Computed values

HISS gives an undercoordinated Si atom with three O neighbours near the interface in model 2 of SiO2 on Si(111) (1.2 Å into the a-SiO2 from interface 1) (remark: one site in one model; shallow levels aren't counted) an equilibrium charge state at E_F = E_VBM of Si of 1 e and a stable charge state at the Si CBM of 0.00 e.